Computed values

formula; system; functional; remark; result
clean (110) surface of tantalum; "surface Ta atom (bonded to 10 Ta, and to 2 O of the adsorbate; level with the adsorbate-free surface's top heavy atom) beside intact adsorbed hexafluoroacetylacetone (enol), surface coverage 0.81 nm⁻²"; RPBE ΔSCF on r2SCAN+rVV10 geometries; its lab check passed, but had no case like this; "Ta 4f7/2 core-level binding energy relative to E_F (calibrated against one experimental peak) 22.29 eV; binding energy offset of the tantalum 4f7/2 photoemission peak from the substrate's own peak 0.73 eV"
Y in place of Hf at the 180° domain wall on (010) in polar orthorhombic (Pca21) Hf0.5Zr0.5O2; with the tetragonal pattern kept and the polar layers in register, cations ordered in planes that alternate along c, at -2% biaxial strain across the polar axis, charge -1, defect at (0, 0, 0) of the non-polar parent's cell, one defect per 53 Å² of wall, wall moving with oxygen staying in its cation tetrahedron; HSE06 on r2SCAN+rVV10 geometries; "not checked against measurements; the wall slides freely from some places; uncorrected for its images' field, which can attract the wall"; "overall activation energy for the domain wall to cross the defect, easier direction 0.433 eV; overall barrier to wall passage through the defect, higher-barrier direction 0.501 eV"